r²SCAN+rVV10 predicts that the (001) surface of FeCo3Ge (Cmcm) (4.0 Å film) has a work function φ of 4.62 eV.
DFT (r2SCAN) predicts that the (100) surface of YbRu2Si2 (ytterbium ruthenium silicide) (#139) (6.2 Å film) has a work function φ of 4.34 eV.
r²SCAN+D3(BJ) gives a (110)-oriented Zr4CN3 surface (#123) (4.6 Å film) a work function φ of 2.55 eV.
vdW-DF-cx predicts that a film, in (010) orientation, of intermetallic SrLa5Ag6 (about 8 Å thick ({110} on the underlying cubic axes), with Au for the outermost Ag) has a work function φ of 2.41 eV.
DFT (r2SCAN) predicts that a (001)-oriented intermetallic LaRuIn4 surface (#51) (7.4 Å film) has a work function φ of 3.46 eV.
DFT (r2SCAN) gives the (10-11) surface of Y3Se2 (yttrium selenide) (#167) (8.5 Å film) a work function φ of 3.04 eV.
HISS predicts that a (100)-oriented intermetallic NbRh5 surface (#65) (7.7 Å film) has a work function φ of 4.81 eV.
DFT (LDA) predicts that a (001)-oriented TiSiGe surface (#13) (6.3 Å film) has a work function φ of 4.81 eV.
DFT (LDA) predicts that the (100) surface of LaPt2ZnSi (lanthanum platinum zinc silicide) (#129) (8.4 Å film) has a work function φ of 3.93 eV.
DFT (PBEsol) gives a (10-11)-oriented intermetallic Pt2Ag3 surface (#166) (9.6 Å film) a work function φ of 4.91 eV.
r²SCAN+rVV10 gives the (010) surface of HfW2RuO8 (hafnium tungsten ruthenium oxide) (#35) (6.9 Å film) a work function φ of 4.98 eV.
DFT (r2SCAN) predicts that a film, in (100) orientation, of intermetallic TiPt8 (about 8 Å thick, with Pd for the outermost Pt) has a work function φ of 4.66 eV.